Compound & Symmetry & Case & Functional & Result \\
\hline
SrAl6 & Cmmm & - & GGA-PBEsol & magnetic moment per atom 0.0 μ_B/atom \\
LaCu2P2 (1 0 0) surface & P4/nmm, #129 & - & RPBE & hydrogen adsorption energy calculated with the RPBE functional -0.40 eV; energy of adsorption of CH3 (GGA-RPBE) 0.66 eV; ΔE_H* − ΔE_CH3* from RPBE -1.05 eV \\
Na3LiSi2O6 & P21, #4 & - & r2SCAN+rVV10 & volume 12 Å3/atom \\
layered α-lithium aluminum oxide & - & - & DD-r2SCANH & offset of the lowest direct gap above the band gap computed with DD-r²SCANH 0.10 eV \\
KNa2Sb & Fm-3m, #225 & H interstitial & r2SCAN, against HSE06's band edges & donor CTL below the CB minimum 0.28 eV; Hi acceptor level above the VBM 1.13 eV; depth ΔE of the deepest defect level from the closer of Ec and Ev 0.28 eV \\
BaCN2 & I4/mcm & - & the study of doping limits (r2SCAN, against HSE06's band edges) & p-type dopability limit above the valence band edge 1.64 eV; n-type Fermi-level limit below EC -0.44 eV; larger of the n-type and p-type doping limits 1.64 eV \\
Pt3Al (3 1 1) surface & Fm-3m, #225 & - & r²SCAN & surface formation energy 1.3 J/m² \\
BaYb4Si5 (0 1 0) surface & Cmcm, #63 & - & r2SCAN+rVV10 & surface formation energy 0.3 J/m² \\